PBE+U predicts that Y2Mn2S7 (Fd-3m, no. 227) (without spin polarization) has a volume per atom of 19.3 Å³ per atom.